Relaxed structures from a DFT study of interstitial Li at the In core of the 30° Shockley partial in InP (F-43m)

They can include metastable forms and reference structures, such as a clean host or a free molecule. Learned potentials proposed many of the starting structures, and made any amorphous part.

The defect in the dipole's cell (In288LiP288, charge +3), relaxed in r2SCAN:
577
Lattice="22.3452 -20.4671 0.9988 21.172 20.4671 -0.9253 0 0 16.707" pbc="T T T"
P 13.004 9.785 -0.4
P 27.51 9.782 -0.252
In 15.432 10.623 -0.274
In 29.903 10.647 -0.336
P 15.464 13.193 -0.255
P 17.891 6.389 -0.222
P 25.138 6.376 -0.185
In 20.308 7.227 -0.186
In 27.533 7.235 -0.248
P 20.282 9.782 -0.206
In 22.693 10.628 -0.201
P 22.698 13.184 -0.166
In 17.894 14.024 -0.173
In 25.104 14.036 -0.199
P 22.805 2.966 -0.096
In 17.963 3.838 -0.148
In 25.199 3.825 -0.123
P 17.968 16.589 -0.079
P 25.13 16.59 -0.119
In 20.396 17.461 -0.062
In 15.857 0.443 0.041
In 22.942 0.415 0.046
P 13.521 -0.479 0.143
P 20.541 -0.43 0.053
P 18.296 -3.827 0.211
In 20.702 -2.981 0.18
In 13.548 -3.032 0.295
In 27.996 -3.003 0.252
P 30.524 -7.237 0.402
P 32.964 -3.754 0.383
In 11.175 -6.561 0.483
In 32.943 -6.356 0.493
P 11.226 -4.049 0.494
P 8.737 -7.283 0.622
In 6.347 -3.006 0.737
In 35.411 -3.006 0.799
P 6.392 -0.445 0.871
In 4.061 0.467 0.99
P 35.689 -0.409 1.134
P 42.963 -0.445 1.103
In 40.586 0.433 1.188
P 4.407 3.001 1.242
In 6.862 3.829 1.305
P 6.92 6.385 1.423
In 36.035 3.973 1.527
P 35.982 6.486 1.541
P 9.974 -0.638 1.631
In 9.36 7.195 1.622
In 33.498 0.61 1.741
P 11.891 2.92 1.721
P 33.589 3.12 1.656
In 31.131 7.304 1.725
P 31.132 9.838 1.739
In 11.793 10.653 1.671
In 14.301 3.824 1.85
P 14.242 6.381 1.769
P 28.754 6.404 1.841
P 16.651 9.787 1.825
In 26.303 10.633 1.843
In 28.774 3.86 1.893
P 21.52 6.377 1.91
In 16.665 7.226 1.856
In 23.925 7.228 1.901
P 23.9 9.781 1.886
In 19.073 10.624 1.882
P 19.094 13.184 1.916
P 26.304 13.184 1.875
In 21.51 14.038 1.933
P 19.179 2.977 1.962
P 26.408 2.966 1.975
In 21.587 3.824 1.98
P 21.569 16.597 2.022
In 23.982 17.465 1.997
P 31.332 -0.472 2.137
P 24.186 -0.443 2.134
In 12.243 0.41 2.146
In 19.344 0.429 2.144
In 26.577 0.418 2.113
In 21.955 -16.611 2.241
P 16.946 -0.425 2.191
P 19.531 -17.477 2.285
P 22.008 -14.057 2.331
In 24.43 -13.208 2.34
In 21.998 -6.388 2.345
P 21.931 -3.834 2.272
In 17.101 -2.977 2.303
In 24.341 -2.996 2.285
In 17.233 -13.16 2.389
P 17.207 -10.62 2.421
P 24.446 -10.65 2.374
In 19.622 -9.779 2.374
In 26.868 -9.812 2.423
P 19.586 -7.229 2.359
P 26.857 -7.248 2.395
In 14.753 -6.396 2.447
P 14.708 -3.844 2.41
P 29.239 -3.843 2.378
In 31.671 -3.038 2.445
In 29.278 -6.415 2.473
In 9.962 -3.101 2.477
P 31.725 -10.693 2.569
In 12.374 -9.804 2.564
P 12.357 -7.262 2.608
P 34.158 -7.23 2.61
In 7.531 -6.433 2.717
In 36.591 -6.413 2.818
P 7.559 -3.885 2.775
In 7.824 0.428 2.802
P 36.641 -3.83 2.898
In 39.096 -3.019 3
P 2.977 -0.443 3.099
P 39.292 -0.451 3.218
In 0.597 0.435 3.159
In 36.939 0.479 3.276
P 8.135 2.927 3.378
P 37.125 3.014 3.577
In 10.593 3.72 3.749
P 10.583 6.305 3.733
In 34.781 7.289 3.663
In 32.32 3.951 3.799
P 32.366 6.471 3.788
In 13 7.205 3.84
P 13.004 9.782 3.779
In 29.918 10.669 3.836
In 27.535 7.252 3.932
P 27.521 9.799 3.923
In 15.427 10.633 3.901
P 15.451 13.206 3.919
P 15.525 2.97 3.976
P 29.992 2.997 3.983
In 17.949 3.818 4.035
P 17.885 6.375 3.957
P 25.143 6.382 3.989
In 20.302 7.221 3.994
P 20.285 9.778 3.972
In 22.697 10.632 3.978
P 22.715 13.19 4.011
In 17.881 14.034 3.999
In 25.124 14.051 3.978
P 22.807 2.969 4.076
In 25.196 3.831 4.056
P 17.941 16.599 4.089
P 25.192 16.611 4.057
In 20.369 17.459 4.113
P 27.762 -0.46 4.235
P 20.581 -0.438 4.218
In 15.659 0.426 4.242
In 22.968 0.419 4.206
In 30.107 0.463 4.203
P 23.131 -17.475 4.328
In 25.558 -16.613 4.337
In 18.373 -16.592 4.392
P 25.627 -14.058 4.433
In 20.816 -13.192 4.426
P 23.209 -7.239 4.441
P 18.317 -3.838 4.384
P 25.568 -3.846 4.393
In 20.717 -2.989 4.354
In 27.984 -3.015 4.444
P 13.221 -0.434 4.371
P 18.397 -14.042 4.468
In 28.054 -13.218 4.503
P 28.086 -10.655 4.523
P 20.816 -10.638 4.461
In 16.005 -9.788 4.524
In 23.234 -9.796 4.459
P 15.974 -7.243 4.518
In 18.378 -6.389 4.451
In 25.627 -6.407 4.473
In 13.475 -2.983 4.476
P 13.601 -10.648 4.617
In 30.513 -9.82 4.639
P 30.521 -7.241 4.583
P 32.968 -3.778 4.59
In 11.112 -6.352 4.67
In 32.943 -6.376 4.681
P 11.057 -3.765 4.687
P 8.732 -7.253 4.796
In 6.436 -3 4.906
In 35.417 -3.015 4.996
P 6.738 -0.442 4.996
In 4.296 0.425 5.134
P 35.685 -0.439 5.345
P 42.858 -0.445 5.271
In 40.478 0.436 5.339
P 4.445 2.979 5.408
In 6.886 3.812 5.463
P 6.931 6.374 5.587
In 35.982 3.941 5.688
P 35.978 6.469 5.74
In 9.364 7.194 5.792
In 33.526 0.674 5.887
P 11.841 2.886 5.929
P 33.559 3.158 5.882
In 31.135 7.294 5.894
P 31.132 9.83 5.904
In 11.794 10.65 5.851
In 14.273 3.793 6.039
P 14.229 6.358 5.951
P 28.752 6.405 6.012
In 16.654 7.216 6.03
P 16.646 9.781 5.995
In 26.303 10.625 6.022
P 19.187 2.975 6.136
P 26.405 2.966 6.147
In 28.774 3.862 6.078
P 21.524 6.374 6.087
In 23.929 7.224 6.079
P 23.9 9.776 6.063
In 19.068 10.623 6.054
P 19.092 13.186 6.082
P 26.299 13.176 6.058
In 21.509 14.04 6.101
In 21.594 3.822 6.158
P 21.572 16.6 6.181
In 23.985 17.476 6.151
P 24.147 -0.45 6.317
P 31.36 -0.452 6.301
P 16.968 -0.435 6.288
In 19.36 0.426 6.279
In 26.525 0.416 6.299
In 21.94 -16.61 6.423
P 19.521 -17.48 6.467
P 22.001 -14.056 6.509
In 24.42 -13.2 6.519
P 19.58 -7.232 6.545
In 21.992 -6.393 6.527
P 14.709 -3.854 6.535
P 21.923 -3.839 6.457
In 17.1 -2.985 6.459
In 24.332 -3.001 6.467
In 17.221 -13.167 6.573
P 17.204 -10.624 6.609
P 24.443 -10.644 6.551
In 19.617 -9.783 6.556
In 26.866 -9.809 6.604
P 26.856 -7.247 6.573
In 14.758 -6.405 6.604
P 29.239 -3.839 6.562
In 31.666 -3.015 6.636
In 12.105 0.402 6.567
P 31.726 -10.696 6.744
In 12.373 -9.813 6.699
P 12.359 -7.271 6.696
In 29.278 -6.412 6.655
P 34.16 -7.236 6.795
In 7.526 -6.45 6.907
In 9.927 -3.1 6.917
In 36.589 -6.408 7.005
P 7.529 -3.906 6.997
P 36.634 -3.831 7.098
In 39.087 -3.012 7.183
P 2.993 -0.429 7.18
In 7.684 0.445 7.228
In 0.599 0.435 7.26
P 39.266 -0.448 7.411
In 36.898 0.464 7.529
P 8.091 2.963 7.58
P 9.934 -0.629 7.742
P 37.1 3.009 7.748
In 34.763 7.312 7.845
In 10.562 3.74 7.946
P 10.574 6.319 7.912
In 32.313 3.96 8.004
P 32.351 6.488 7.97
In 12.996 7.207 8.018
P 13.005 9.783 7.958
In 29.908 10.639 8.01
P 15.555 2.975 8.149
P 17.892 6.389 8.13
In 27.538 7.231 8.116
P 20.283 9.781 8.145
P 27.512 9.779 8.102
In 15.431 10.628 8.076
P 15.461 13.198 8.092
P 29.979 3.001 8.158
In 17.965 3.837 8.206
In 25.205 3.821 8.241
P 25.142 6.373 8.169
In 20.309 7.226 8.168
In 22.694 10.627 8.153
P 22.698 13.183 8.185
In 17.89 14.035 8.171
In 25.104 14.035 8.154
P 25.13 16.589 8.232
In 30.086 0.461 8.34
P 22.808 2.965 8.258
P 17.962 16.598 8.254
In 20.39 17.466 8.282
P 27.734 -0.457 8.387
P 20.536 -0.432 8.404
In 15.86 0.442 8.395
In 22.937 0.413 8.396
P 23.14 -17.479 8.493
In 25.568 -16.617 8.495
In 20.699 -2.983 8.532
P 13.523 -0.479 8.497
In 18.343 -16.603 8.567
P 18.394 -14.052 8.646
P 25.631 -14.061 8.598
In 20.809 -13.198 8.605
P 20.817 -10.644 8.639
In 23.232 -9.8 8.639
P 23.209 -7.244 8.618
In 18.364 -6.383 8.63
P 18.294 -3.829 8.563
P 25.563 -3.85 8.569
In 13.549 -3.032 8.648
In 27.974 -3.005 8.623
In 28.062 -13.231 8.67
P 28.088 -10.664 8.697
In 15.989 -9.778 8.703
P 15.955 -7.229 8.699
In 25.625 -6.408 8.65
P 13.575 -10.612 8.797
In 30.514 -9.823 8.815
P 30.522 -7.244 8.761
In 11.175 -6.562 8.836
P 11.227 -4.05 8.848
P 32.973 -3.771 8.766
In 32.942 -6.363 8.859
P 8.739 -7.29 8.971
In 6.348 -3.007 9.089
In 35.413 -2.948 9.187
P 6.392 -0.445 9.221
In 4.061 0.467 9.336
P 42.935 -0.439 9.43
In 40.544 0.427 9.484
P 35.592 -0.393 9.565
P 4.408 3 9.595
In 6.862 3.829 9.659
P 6.921 6.385 9.777
In 35.93 3.914 9.854
P 35.975 6.451 9.904
P 9.974 -0.638 9.986
P 33.527 3.13 10.046
In 9.36 7.195 9.977
In 11.793 10.654 10.028
P 11.892 2.92 10.075
P 14.243 6.38 10.124
In 31.134 7.305 10.074
P 31.132 9.841 10.09
In 14.301 3.823 10.204
P 28.76 6.392 10.197
In 16.666 7.226 10.208
P 16.651 9.787 10.174
P 23.902 9.779 10.239
In 19.072 10.626 10.231
In 26.306 10.631 10.198
P 26.304 13.184 10.228
P 19.183 2.976 10.316
P 26.421 2.966 10.334
In 21.591 3.822 10.336
In 28.803 3.84 10.277
P 21.523 6.376 10.264
In 23.93 7.225 10.257
P 19.093 13.186 10.26
In 21.508 14.04 10.282
In 23.981 17.466 10.345
P 31.253 -0.466 10.399
P 21.568 16.6 10.365
P 16.95 -0.425 10.546
P 24.163 -0.448 10.49
In 12.243 0.409 10.5
In 19.35 0.428 10.501
In 26.549 0.414 10.475
P 19.529 -17.484 10.631
In 21.944 -16.616 10.59
P 21.922 -3.839 10.626
In 24.331 -2.999 10.641
In 33.494 0.66 10.638
P 22.006 -14.061 10.682
In 17.211 -13.174 10.742
In 24.426 -13.212 10.693
P 24.443 -10.654 10.727
In 19.615 -9.785 10.728
P 26.85 -7.256 10.749
P 19.581 -7.234 10.713
In 21.993 -6.393 10.699
P 29.223 -3.853 10.734
In 17.103 -2.976 10.657
P 17.203 -10.629 10.776
In 26.864 -9.817 10.777
In 14.753 -6.395 10.801
In 29.27 -6.417 10.829
P 14.709 -3.842 10.763
In 9.961 -3.101 10.83
In 31.636 -2.98 10.78
P 31.726 -10.694 10.924
In 12.373 -9.802 10.919
P 12.357 -7.259 10.962
P 34.163 -7.231 10.97
In 7.532 -6.436 11.067
P 7.559 -3.887 11.127
In 36.596 -6.412 11.172
In 7.821 0.427 11.155
P 36.659 -3.842 11.251
In 39.11 -3.02 11.349
P 2.973 -0.441 11.441
In 0.59 0.435 11.485
P 39.358 -0.463 11.559
In 36.979 0.382 11.637
P 8.134 2.926 11.732
P 37.11 2.961 11.887
In 34.777 7.295 12.002
In 10.592 3.719 12.103
In 32.35 4.001 12.141
P 10.583 6.304 12.087
P 13.005 9.78 12.134
P 32.353 6.518 12.16
In 12.999 7.203 12.194
In 29.918 10.67 12.187
P 15.525 2.97 12.329
P 30.035 2.963 12.347
P 17.885 6.376 12.309
P 25.148 6.38 12.345
In 20.303 7.223 12.346
In 27.543 7.246 12.284
P 20.284 9.781 12.323
P 27.523 9.796 12.278
In 15.429 10.626 12.253
In 22.696 10.633 12.329
P 15.457 13.195 12.269
In 25.122 14.053 12.33
P 22.813 2.969 12.434
In 17.95 3.819 12.388
In 25.206 3.827 12.412
P 22.713 13.193 12.362
In 17.887 14.023 12.35
P 17.956 16.585 12.435
P 25.188 16.613 12.409
In 30.114 0.387 12.531
In 20.378 17.455 12.464
P 27.736 -0.459 12.59
P 20.585 -0.436 12.579
In 15.661 0.426 12.596
In 22.975 0.419 12.574
P 23.13 -17.476 12.676
In 18.335 -16.61 12.722
In 25.556 -16.613 12.688
P 25.558 -3.852 12.747
P 18.318 -3.836 12.739
In 20.718 -2.987 12.71
P 13.222 -0.434 12.725
P 18.396 -14.056 12.814
P 25.628 -14.057 12.786
In 20.81 -13.199 12.775
P 20.814 -10.644 12.814
In 23.231 -9.799 12.812
P 23.206 -7.243 12.795
In 18.38 -6.387 12.805
In 25.623 -6.41 12.825
In 13.475 -2.982 12.83
In 27.97 -3.008 12.794
In 28.056 -13.215 12.857
P 28.089 -10.651 12.876
In 16.007 -9.784 12.874
P 15.976 -7.239 12.872
P 30.531 -7.232 12.933
P 32.987 -3.736 12.917
P 13.604 -10.641 12.972
In 30.517 -9.811 12.991
In 11.112 -6.349 13.023
In 32.947 -6.334 13.025
P 11.057 -3.763 13.041
P 8.732 -7.251 13.15
In 6.434 -3.001 13.258
In 35.456 -2.988 13.346
P 6.731 -0.442 13.348
In 33.578 0.648 13.446
In 4.287 0.426 13.484
P 42.905 -0.451 13.621
In 40.536 0.43 13.663
P 35.838 -0.46 13.781
P 4.443 2.98 13.761
In 6.884 3.812 13.816
P 6.931 6.375 13.94
In 35.99 3.953 13.958
P 35.99 6.475 14.079
In 9.364 7.196 14.145
P 33.579 3.121 14.229
In 11.793 10.658 14.2
P 11.84 2.885 14.282
P 14.229 6.357 14.305
In 31.123 7.319 14.251
P 31.129 9.851 14.268
In 14.272 3.792 14.392
In 28.794 3.845 14.399
P 21.523 6.377 14.439
P 28.755 6.396 14.369
In 16.654 7.214 14.384
In 23.928 7.225 14.429
P 16.646 9.778 14.351
P 23.899 9.778 14.415
In 19.069 10.622 14.409
In 26.303 10.627 14.372
P 19.093 13.183 14.439
P 26.297 13.178 14.411
P 19.187 2.977 14.49
P 26.417 2.967 14.508
In 21.593 3.824 14.509
In 21.509 14.04 14.456
P 21.573 16.6 14.539
In 23.986 17.476 14.507
P 16.969 -0.434 14.643
P 31.501 -0.376 14.61
In 19.361 0.428 14.636
P 24.168 -0.445 14.687
In 26.555 0.416 14.668
P 19.517 -17.482 14.8
In 21.938 -16.61 14.769
P 21.927 -3.836 14.813
In 17.101 -2.984 14.813
In 24.336 -2.997 14.821
P 22.004 -14.055 14.859
In 17.23 -13.162 14.91
In 24.423 -13.198 14.871
P 24.446 -10.642 14.903
In 19.621 -9.78 14.907
P 19.584 -7.229 14.898
P 26.865 -7.24 14.924
In 21.996 -6.39 14.88
P 14.71 -3.851 14.889
P 29.258 -3.824 14.899
In 31.671 -2.925 14.937
In 12.103 0.402 14.92
P 17.209 -10.62 14.96
In 12.374 -9.806 15.049
In 26.87 -9.803 14.955
P 12.36 -7.266 15.05
In 14.759 -6.402 14.957
In 29.287 -6.395 14.999
P 31.727 -10.693 15.096
P 34.16 -7.226 15.138
In 7.525 -6.449 15.26
P 7.527 -3.904 15.35
In 9.926 -3.099 15.27
In 36.598 -6.428 15.356
P 36.661 -3.856 15.442
In 39.116 -3.05 15.537
P 2.998 -0.428 15.54
In 0.607 0.437 15.625
In 7.679 0.444 15.581
P 39.441 -0.495 15.787
In 37.122 0.399 15.802
P 8.089 2.963 15.933
P 9.931 -0.628 16.095
P 37.117 2.994 16.071
Li 34.75 2.12 16.171
In 34.773 7.319 16.171
In 10.56 3.739 16.299
In 32.286 3.994 16.288
P 10.574 6.319 16.265
P 32.358 6.507 16.327
In 12.995 7.208 16.37
P 15.553 2.975 16.502
P 29.986 3.002 16.517
In 30.187 0.459 16.633
P 23.137 -17.476 16.845
In 25.567 -16.615 16.848
P 27.818 -0.445 16.755
In 18.384 -16.593 16.909
P 25.58 -3.84 16.922
P 25.631 -14.059 16.952
P 18.398 -14.046 16.994
In 20.818 -13.195 16.956
In 28.063 -13.228 17.024
P 28.09 -10.661 17.05
P 20.821 -10.641 16.991
In 23.238 -9.795 16.991
P 23.217 -7.238 16.971
In 18.367 -6.38 16.983
In 25.634 -6.401 17
P 13.578 -10.608 17.147
In 15.993 -9.775 17.051
P 15.957 -7.226 17.052
In 30.516 -9.818 17.166
